DFT results

crystal & space group & functional & remark & formation energy from the elements [eV atom⁻¹] \\
\hline
Al$_6$OsReU$_4$ & #164 & rVV10 & - & -0.29 \\
Al$_3$Co$_2$Zn & #123 & r²SCAN+rVV10 & - & -0.35 \\
NTiZr & #59 & r²SCAN+SOC & - & -1.36 \\
CaLa$_4$MgSSe$_5$ & #6 & GGA-PBEsol & - & -1.87 \\
SeTe$_7$V$_9$ & #1 & BEEF-vdW & doubtful: it includes the strain energy of another functional's geometry & -0.30 \\
AgCuSb & I4/mmm & BEEF-vdW & doubtful: it includes the strain energy of another functional's geometry & 0.08 \\
Fe4NiAl5 & P4/mmm & BEEF-vdW & doubtful: it includes the strain energy of another functional's geometry & -0.39 \\
Ag$_2$AlGaSSe$_3$ & #1 & DFT-LDA & - & -0.54 \\
Ir$_2$Nb & #141 & N12 & doubtful: it includes the strain energy of another functional's geometry & -0.58 \\
Hf3Pd5 & P4/mmm & HSE & doubtful: it includes the strain energy of another functional's geometry & -0.94 \\
Al$_2$Ga$_3$InN$_6$ & #5 & r²SCAN & - & -0.85 \\
L12 Rh$_3$Ta & - & PET-OMAD-S (machine-learned potential) & - & -0.63 \\
CsAuZnSe2 & Cmme & r²SCAN & - & -0.89 \\
HfSnS4 & Pmc21 & DFT-LDA & doubtful: it includes the strain energy of another functional's geometry & -1.03 \\
AlSiTa$_4$ & #97 & DFT-LDA & doubtful: it includes the strain energy of another functional's geometry & -0.36 \\
GeHg$_4$Sn$_3$Sr$_6$ & #5 & r²SCAN & doubtful: it includes the strain energy of another functional's geometry & -0.61 \\
MgNb2Ir3 & P4/mmm & HSE & doubtful: it includes the strain energy of another functional's geometry & -0.60 \\
Al$_{16}$Rh$_7$Ti$_6$ & #225 & BEEF-vdW & - & -0.73 \\
HfN$_2$Zn & #122 & r²SCAN+D3(BJ)+SOC & doubtful: it includes the strain energy of another functional's geometry & -1.11 \\
Co$_2$Ge$_3$Sn & #39 & r²SCAN & - & 0.04 \\
Hf8Ni3Ge & P422 & r²SCAN & - & -0.39 \\
Rb2KCu3As2 & R-3m & WC & doubtful: it includes the strain energy of another functional's geometry & -0.23 \\
Cs3KAg4F12 & P422 & DFT-LDA & doubtful: it includes the strain energy of another functional's geometry & -2.07 \\
KNa$_7$O$_4$ & #44 & SevenNet-0+D3(BJ) (machine-learned potential) & - & -1.25 \\